Simulation summary

formula; symmetry; case; functional; remark; result
ordered LiBa0.5Sr0.5I3; Amm2; -; r2SCAN; -; net magnetization 0.00 μB/atom
LiAlS2; I-42d; -; PBE; -; formation energy -1.29 eV atom⁻¹
NaF; Cmmm; -; r2SCAN; -; net magnetization 0.00 μB/atom
EuTaO3; Pm-3m; -; r2SCAN; the magnetic order is undecided; "maximum local moment m_max 6.86 Bohr magnetons; spontaneous magnetization 1.25 T; absolute DOS spin polarization at EF 8 %; ferromagnetic stabilization energy relative to the lowest competing magnetic order 3 meV per magnetic atom"
K5Na3S4; I-42m; -; r2SCAN; -; cell volume per atom 29.6 Å³/atom
LiTi3O5; Cm; element: Li; r2SCAN; -; "mean binding energy of lithium in the interstices 1.25 eV atom⁻¹; average open-circuit voltage (OCV) for Li insertion 1.25 V; relative volume change on filling with lithium 1.8 %; E_hull of the Li-filled phase (that phase excluded from the hull) 21 meV atom⁻¹; strain ε_max after filling with Li 2.1 %"
RbBa4Sb3O; I4/mcm; -; HSE06; -; theoretical Eg 1.55 eV
Cs2HfF6; P-3m1; -; HSE06; -; "theoretical Eg^dir 9.37 eV; crystal density 5.01 g/cm³"
Nb6RhIr; Pm-3; -; r2SCAN; -; net magnetization 0.00 μB/atom
ordered Ba0.5Sr0.5O; P63/mmc; -; the Wannier-Mott model (on r2SCAN's masses and permittivity); -; "Wannier-Mott exciton binding energy 0.392 eV; exciton radius in the hydrogenic Wannier-Mott model 4.7 Å"
VFe2; I4/mmm; -; r2SCAN; -; formation energy -0.13 eV atom⁻¹
TlC4O2F2; P-1; -; HSE06; -; theoretical Eg^dir 3.74 eV